{"compound": "AsO₃(HO₂)²⁻ (aq)", "system": "tetrahedral, singlet, ligand bound by 1 O, protonated at O; ligand, in any protonation state: peroxide", "method": "B3LYP-D4/C-PCM with no outer waters", "d(As–O_ligand) [angstrom]": 1.887, "shortest bond length from As to oxo [Å]": 1.674, "longest bond length from As to oxo [Å]": 1.690}